According to r2SCAN meta-GGA, NaCaPt6Cu2B2 [#191] has a net magnetic moment of 0.00 μB per atom. At the HSE06+D3 level, In12SnSi11Se36 [#156] shows a net magnetic moment of 0.00 μB per atom. At the DFT-LDA level, BaZn3Ga2 [#63] shows a net magnetic moment of 0.00 μB per atom. At the r2SCAN meta-GGA level, Ti4SiSb2 [#140] (remark: the magnetic order is undecided) shows a net magnetic moment of 0.00 μB per atom. According to r2SCAN+rVV10, Sr2SnSe4 [Ama2] has a net magnetic moment of 0.00 μB per atom. At the r2SCAN meta-GGA level, NaLiGd2Mg2Si2O8F4 [#142] (remark: the magnetic order is undecided) shows a net magnetic moment of 0.00 μB per atom. At the r2SCAN+rVV10 level, BaCuScTe3 [#63] shows a net magnetic moment of 0.00 μB per atom. According to r2SCAN meta-GGA, ScIn2GaN4 [#31] has a net magnetic moment of 0.00 μB per atom. At the r2SCAN+rVV10 level, AgBeAlSe3 [P21] shows a net magnetic moment of 0.00 μB per atom. At the HSE06 hybrid DFT level, GaTiAsO6 [#150] shows a net magnetic moment of 0.00 μB per atom. According to r2SCAN meta-GGA, LaNb2C3 [#71] has a net magnetic moment of 0.00 μB per atom. At the r2SCAN meta-GGA level, ThCo4B [#191] (remark: the magnetic order is undecided) shows a net magnetic moment of 0.56 μB per atom.